Y_Zr substitutional defect in amorphous Ru<sub>50</sub>Zr<sub>50</sub> (site-averaged) was studied in PBEsol on r²SCAN geometries (remark: not checked against measurements; a learned potential made the glass; only 1 site gave a value; sites were chosen for an easy hop of the host's atom), where its binding energy to a neighboring Zr vacancy (positive = attractive) equals 0.29 eV.
Within DFT-r2SCAN, Sn on Zr's site in amorphous Zr41Si11N48 (mean over sites) (remark: not checked against measurements; a learned potential made the glass; some hops differ from the host atom's; sites were chosen for an easy hop of the host's atom) is found to have a binding energy to a neighboring Zr vacancy (positive = attractive) of 0.18 eV.